Calculated properties

amorphous InGaZnO4, O atom (bonded to 1 In, 1 Ga and 1 Zn; 3.83 Å from the defect) at interstitial H (charge -1; as H on metal; nearest metals Ga at 1.6 Å, Zn at 1.8 Å, Zn at 2.9 Å, Ga at 3.1 Å and Zn at 3.5 Å)
functional: r²SCAN
remark: such values missed their lab check; a learned potential made the glass; usually not the lowest form at this charge; includes a lasting rearrangement of the glass
¹⁷O C_Q: 4.99 MHz
electric field gradient asymmetry parameter: 0.32

amorphous mixed oxide of indium, gallium and zinc in the atomic proportions 2:2:1, O atom (bonded to 1 In, 1 Ga and 1 Zn at 1.89 to 2.12 Å) (the lower in coupling of 2 such), non-defective cell, melt-quench realization 6
functional: HSE06 on r2SCAN geometries
remark: such values missed their lab check; a learned potential made the glass
¹⁷O C_Q: 5.76 MHz

amorphous In-Zn oxide (In:Zn = 1:3), O atom (bonded to 3 In and 1 Zn; 3.59 Å from the defect) at an O vacancy holding one H (charge -1; as H on metal; the missing O was bonded to 1 In and 3 Zn; nearest metals Zn at 2.0 Å, Zn at 2.1 Å, Zn at 2.4 Å, In at 2.5 Å and Zn at 3.1 Å)
functional: HSE06 on r2SCAN geometries
remark: such values missed their lab check; a learned potential made the glass; it may ionize in a larger cell; metals trap two of the electrons, and in HSE06 such forms are almost never as stable as charge +1; includes a lasting rearrangement of the glass
¹⁷O C_Q: 3.05 MHz

amorphous mixed oxide of indium, gallium and zinc in the atomic proportions 10:1:1, O atom (bonded to 2 In, 1 Ga and 1 Zn; 2.84 Å from the defect) at an O vacancy holding two H (charge 0; as two H on metals; the missing O was bonded to 2 In, 1 Ga and 1 Zn; nearest metals Ga at 2.2 Å, Zn at 2.2 Å, In at 2.2 Å, In at 2.3 Å and In at 3.6 Å)
functional: HSE06 on r2SCAN geometries
remark: such values missed their lab check; a learned potential made the glass
¹⁷O C_Q: 3.12 MHz